Simulation summary

DFT-PBEsol run on dicadmium stannate (space group C2/m, #12) finished: a-axis lattice constant = 11.04 angstrom, unit cell dimension b = 3.282 angstrom, lattice parameter c = 5.708 angstrom
DFT-r2SCAN run on Y4Ni2SnGe4 (space group P-1, #2), Ga_{Ge} (8-fold site), 1 in 12 finished: a-axis lattice constant = 4.254 angstrom, unit cell dimension b = 7.017 angstrom, lattice parameter c = 8.021 angstrom, average of the 2 shortest interatomic distances from the doping site = 2.424 angstrom, relative change in volume per atom = -0.072 %
DFT-r2SCAN run on Rh2Au3Zn4 (space group P-3m1) finished: a-axis lattice constant = 4.296 angstrom, lattice parameter c = 8.305 angstrom, theoretical density = 13.24 g cm⁻³, ⟨d_NN⟩ = 2.605 angstrom, shortest nearest-neighbor distance = 2.592 angstrom
DFT-PBEsol run on RbTmO2 (space group R-3m, #166) finished: a-axis lattice constant = 3.425 angstrom, lattice parameter c = 19.20 angstrom, theoretical density = 7.314 g cm⁻³, ⟨d_NN⟩ = 2.422 angstrom, shortest nearest-neighbor distance = 2.271 angstrom; vs expt.: a = 3.44, c = 19.4 Å (α-NaFeO2 type)
DFT-PBEsol run on Zr3Ta2WC6 (space group P1, #1), B_{C} (next to 2 Ta, 1 W and 3 Zr), 1 in 18 finished: a-axis lattice constant = 3.209 angstrom, unit cell dimension b = 6.419 angstrom, lattice parameter c = 7.156 angstrom, average of the 6 shortest interatomic distances from the doping site = 2.296 angstrom, relative change in volume per atom = 0.502 %
DFT-r2SCAN run on rhombohedral LaCuO3, Cd_{Cu}, 25% Cd finished: a-axis lattice constant = 5.612 angstrom, lattice parameter c = 13.36 angstrom, average of the 6 shortest interatomic distances from the doping site = 2.143 angstrom, relative change in volume per atom = 6.067 %
rev-vdW-DF2 run on ordered GeSe0.5Te0.5 (space group R3m, #160) finished: a-axis lattice constant = 3.987 angstrom, lattice parameter c = 23.40 angstrom, theoretical density = 5.441 g cm⁻³, ⟨d_NN⟩ = 2.720 angstrom, average layer-to-layer distance = 7.799 angstrom
DFT-r2SCAN run on Mg3CdZn4S8 (space group Cm, #8), Li_{Mg} (site 2 of 3), 1 in 6 finished: a-axis lattice constant = 26.59 angstrom, unit cell dimension b = 3.876 angstrom, lattice parameter c = 6.812 angstrom, average of the 4 shortest interatomic distances from the doping site = 2.410 angstrom, relative change in volume per atom = -0.925 %
DFT-r2SCAN run on Pb3Hf2SnO9 (space group P3m1) finished: a-axis lattice constant = 5.828 angstrom, lattice parameter c = 7.233 angstrom
DFT-r2SCAN run on HfCo4Ag (space group F-43m, #216), Al_{Co}, 1 in 16 finished: a-axis lattice constant = 6.853 angstrom, average of the 6 shortest interatomic distances from the doping site = 2.448 angstrom, relative change in volume per atom = 1.030 %
DFT-r2SCAN run on SrAgZn2In (space group Imm2) finished: a-axis lattice constant = 4.429 angstrom, unit cell dimension b = 4.441 angstrom, lattice parameter c = 11.53 angstrom, theoretical density = 6.459 g cm⁻³, ⟨d_NN⟩ = 2.791 angstrom, shortest nearest-neighbor distance = 2.601 angstrom
DFT-r2SCAN run on FeGaGe (space group Fddd) finished: a-axis lattice constant = 4.810 angstrom, unit cell dimension b = 8.565 angstrom, lattice parameter c = 16.62 angstrom
DFT-r2SCAN run on Ti2GeN (space group P63/mmc) finished: a-axis lattice constant = 3.025 angstrom, lattice parameter c = 12.86 angstrom
DFT-r2SCAN run on HgZn2S2Te (space group P3m1, #156), Se_{S} (site 2 of 4), 25% Se finished: a-axis lattice constant = 4.102 angstrom, lattice parameter c = 20.59 angstrom, average of the 4 shortest interatomic distances from the doping site = 2.585 angstrom, relative change in volume per atom = 2.312 %
DFT-r2SCAN run on Sr2Al3Sn (space group R-3m, #166), Na_{Sr}, 1 in 8 finished: a-axis lattice constant = 5.779 angstrom, lattice parameter c = 15.21 angstrom, average of the 16 shortest interatomic distances from the doping site = 3.500 angstrom, relative change in volume per atom = -1.136 %
DFT-r2SCAN run on AlB2-type magnesium diboride, Sc_{Mg}, 1 in 24 finished: a-axis lattice constant = 3.071 angstrom, lattice parameter c = 3.514 angstrom, average of the 12 shortest interatomic distances from the doping site = 2.496 angstrom, relative change in volume per atom = 0.299 %
DFT-r2SCAN run on Mo2Zn9Al3 (space group P-3m1, #164) finished: a-axis lattice constant = 5.428 angstrom, lattice parameter c = 8.699 angstrom
DFT-HSE06 run on Ca4GeSe5 (space group I4, #79) finished: a-axis lattice constant = 9.338 angstrom, lattice parameter c = 5.923 angstrom, theoretical density = 4.037 g cm⁻³, ⟨d_NN⟩ = 2.854 angstrom, average distance from Se to its 6 nearest neighbors = 2.958 angstrom
DFT-r2SCAN run on Yb3Si5 (space group P31m, #157) (remark: doubtful) finished: a-axis lattice constant = 6.651 angstrom, lattice parameter c = 4.121 angstrom
DFT-HSE06 run on Zn3Ta2O8 (space group C2/c, #15), Au_{Zn} (site 2 of 2), 1 in 6 finished: a-axis lattice constant = 8.835 angstrom, unit cell dimension b = 8.560 angstrom, lattice parameter c = 9.719 angstrom, average of the 4 shortest interatomic distances from the doping site = 2.193 angstrom, relative change in volume per atom = 2.716 %
DFT-HSE06 run on m-lanthanum orthovanadate, Ta_{V}, 1 in 4 finished: a-axis lattice constant = 6.798 angstrom, unit cell dimension b = 7.324 angstrom, lattice parameter c = 8.267 angstrom, average of the 4 shortest interatomic distances from the doping site = 1.856 angstrom, relative change in volume per atom = 1.875 %
DFT-PBEsol run on FeCo4 (space group I4/m) finished: a-axis lattice constant = 6.239 angstrom, lattice parameter c = 2.758 angstrom, theoretical density = 9.021 g cm⁻³, ⟨d_NN⟩ = 2.380 angstrom, shortest nearest-neighbor distance = 2.380 angstrom
DFT-r2SCAN run on paraelectric SnPS3, Si_{P}, 1 in 8 finished: a-axis lattice constant = 6.583 angstrom, unit cell dimension b = 7.543 angstrom, lattice parameter c = 11.51 angstrom, average of the 4 shortest interatomic distances from the doping site = 2.142 angstrom, relative change in volume per atom = -1.358 %
DFT-PBEsol run on NbMnRu2 (space group P4/mmm, #123), Re_{Mn}, 1 in 8 finished: a-axis lattice constant = 4.188 angstrom, lattice parameter c = 3.259 angstrom, average of the 8 shortest interatomic distances from the doping site = 2.700 angstrom, relative change in volume per atom = 0.366 %
DFT-r2SCAN run on Ti2FePtN (space group Cmmm) finished: a-axis lattice constant = 5.840 angstrom, unit cell dimension b = 5.836 angstrom, lattice parameter c = 3.764 angstrom, theoretical density = 9.338 g cm⁻³, ⟨d_NN⟩ = 2.137 angstrom, average distance from Fe to its 2 nearest neighbors = 1.882 angstrom
DFT-r2SCAN run on PtAu3Ag4 (space group P-1, #2) finished: a-axis lattice constant = 2.889 angstrom, unit cell dimension b = 4.953 angstrom, lattice parameter c = 9.937 angstrom
DFT-r2SCAN run on Heusler ZrNi2In (space group Fm-3m), Ti substituting for Zr, 1 in 8 finished: a-axis lattice constant = 6.248 angstrom, average of the 8 shortest interatomic distances from the doping site = 2.611 angstrom, relative change in volume per atom = -1.105 %
DFT-r2SCAN run on LiC2HO2 (space group P-1, #2), S_{O} (site 2 of 2), 1 in 16 finished: a-axis lattice constant = 3.414 angstrom, unit cell dimension b = 5.033 angstrom, lattice parameter c = 7.508 angstrom, avg. dopant–NN distance = 1.710 angstrom, relative change in volume per atom = 4.958 %
r²SCAN+D3(BJ) run on Ta4MoS3Se7 (space group Cm, #8), As_{S} (site 3 of 3), 1 in 9 finished: a-axis lattice constant = 5.865 angstrom, unit cell dimension b = 3.386 angstrom, lattice parameter c = 31.61 angstrom, average of the 3 shortest interatomic distances from the doping site = 2.547 angstrom, relative change in volume per atom = 0.115 %
DFT-PBEsol run on Ba3Pd7In2 (space group C2/m, #12), Pb_{In}, 1 in 6 finished: a-axis lattice constant = 10.04 angstrom, unit cell dimension b = 5.786 angstrom, lattice parameter c = 9.379 angstrom, average of the 6 shortest interatomic distances from the doping site = 2.757 angstrom, relative change in volume per atom = 0.554 %
DFT-r2SCAN run on TiVPt6 (space group P4/mmm, #123), Au_{Pt} (next to 8 Pt and 4 V), 1 in 24 finished: a-axis lattice constant = 3.922 angstrom, lattice parameter c = 7.824 angstrom, average of the 12 shortest interatomic distances from the doping site = 2.799 angstrom, relative change in volume per atom = 0.555 %
DFT-r2SCAN run on TiPtAl5 (space group P4/mmm, #123), Ge_{Al} (12-fold site), 1 in 20 finished: a-axis lattice constant = 4.175 angstrom, lattice parameter c = 6.559 angstrom, average of the 12 shortest interatomic distances from the doping site = 2.863 angstrom, relative change in volume per atom = -0.003 %